Within transition-state theory on optB88-vdW//r2SCAN+rVV10, Si(NCO)4 adsorbed on clean Ru(0001) surface (1.01 nm² cell, gas at 10 Pa) (remark: not checked against measurements) is found to have a log10 of the equilibrium fractional coverage by the intact molecule, ignoring reactions (250 °C) of 0.0.